Simulation summary

- wurtzite AlN (P63mc), Be on Al's site next to Ge on Al's site, charge -1, spin 1/2, about Cs symmetry, nucleus: N with 3 Al at 1.86 to 1.89 Å and 1 Ge at 2.00 Å, 2.0 Å from the atom with the most spin, mean of 2 alike: HSE (remark: this charge is never the stable one) PAW-sphere p spin population of the atom 0.081 electrons
- Nb4N3 (I4/mmm), O trapped at a vacancy of Nb, the lowest of the inequivalent Nb sites, O next to 5 Nb, host N displaced off the lattice sites: r²SCAN q_Bader(O) -1.36 e, QTAIM atomic basin volume of O 10.9 Å³